DFT results

formula	space group	method	volume [Å3/atom]
C10H6CaN4O4	I41/amd, tetragonal	r2SCAN+rVV10	10.7
Ni3GeS	Pmc21	r²SCAN	13.5
La4ZnAl	C2/m, monoclinic	r²SCAN	30.8
In15SnO24	R-3, rhombohedral	r²SCAN	13.2
NaZnPuO5	C2/c, monoclinic	r²SCAN	14.2
LaMnCuGe2	I-4m2, tetragonal	r²SCAN	18.9
ScRuPtIn	F-43m, cubic	r²SCAN	16.7
Zr5MoRh4	P4/mmm	r²SCAN	17.8